With r2SCAN, we obtain for titanium at the Σ19 (331)[1$\bar{1}$0] symmetric tilt grain boundary in fcc aluminum (substitutional at Al site, 5.75 solute atoms/nm²) a shortest Ti-Al distance of 2.77 Å, a shortest Ti-Ti distance of 2.82 Å and an expansion normal to the boundary, relative to the clean one of 0.10 Å.

Calculations on an H atom (neighbours Ga at 1.64 Å (which has 4 O), Ga at 1.81 Å (4 O); nearest O at 2.35 and 2.36 Å) at an O vacancy with one H 2.6 Å away (charge -1; as H on metal; the missing O was bonded to 4 Ga; the metals nearest to the vacant site are Ga at 1.5 Å, Ga at 1.8 Å, Ga at 2.3 Å, Ga at 2.3 Å and Ga at 3.3 Å) in a-Ga$_{2}$O$_{3}$ with HSE06 on r2SCAN geometries (remark: such values missed their lab check, which had only other elements; a learned potential made the glass; metals trap two of the electrons) yield a quadrupole coupling C_Q of ²H of 0.056 MHz and a field-gradient asymmetry η of 0.80.

With HSE06, we obtain for Sc$_\text{Zr}$ in HZO in Cmmm (remark: less sure for a partly filled d or f shell; the host's gap may be too narrow; not checked against measurements) a transition level above valence band (+1/-1) of 0.47 eV and a transition level below conduction band (+1/-1) of 4.89 eV.

With r2SCAN+rVV10 with HSE06 band edges, we obtain for Ag$_\text{i}$ in triclinic Ge$_{4}$SSe$_{3}$ in P$\bar{1}$ (ordered phase of the alloy) (remark: a lower state may be missing) a highest stable charge of 1 e and a lowest stable charge of -1 e.

Calculations on Ga on Zn's site next to Li on Zn's site in InGaZnO4 in P2/m (Ga and Zn ordered in rows, charge +1, spin 1/2, about C1 symmetry, nucleus: In with 6 O at 2.15 to 2.26 Å, 3.11 Å from the atom with the most spin) with HSE06 (remark: the isotropic part lacks core polarization) yield an isotropic ¹¹⁵In hyperfine coupling a of -15.8 MHz and an axial ¹¹⁵In hyperfine coupling b (A∥ = a + 2b) of -0.54 MHz.

With r2SCAN ΔSCF on r2SCAN+rVV10 geometries, we obtain for a Cl atom (in a molecule with no bond to the surface; bonded to Si; one of 6 alike) of intact adsorbed Si2Cl6 on clean Ir(111) surface (adsorption density 0.98 nm⁻²) (remark: not checked against measurements; at best metastable, as a reacted form is lower) a core-level Cl 2p3/2 binding-energy shift (relative to Cl bonded to Si in gaseous Si2Cl6, after adding the adsorbate-free surface's work function) of -1.08 eV, an initial-state part of the Cl 2p3/2 shift (relative to Cl bonded to Si in gaseous Si2Cl6, after adding the adsorbate-free surface's work function) of 0.53 eV and a final-state (screening) part of the Cl 2p3/2 shift (relative to Cl bonded to Si in gaseous Si2Cl6, after adding the adsorbate-free surface's work function) of -1.61 eV.

Calculations on the band of the scissor of NH2 bonded to Hf and Si (3 modes per cell) at the reacting site after the step N-H* + HfBr4 → N-HfBr3* + HBr on (0001) surface of β-Si$_{3}$N$_{4}$ bearing 6.0 NH$_{2}$ and 6.0 NH per square nanometer (1.5 nm² supercell) with PBEsol (remark: not checked against measurements; the product may have lower forms; rough, from few k-points) yield an infrared intensity (per cell, summed over both in-plane directions) of 27 km/mol.

Calculations on a single Ag adatom on Ru(0001) under 1.5% of biaxial compression with RPBE (remark: the same calculation in r2SCAN+rVV10 missed its lab check on metal adatoms) yield an adsorption energy from the free atom (negative if bound) of -2.129 eV.